Simulation summary

* La3Cu2Sn4 [C2/m]: r2SCAN lattice parameter along the a axis 11.94 Å, lattice constant b 4.576 Å, c-axis length 9.005 Å, D_calc 7.028 g/cc, average nearest-neighbor distance 2.779 Å, lattice angle β of the conventional cell 101.9 degrees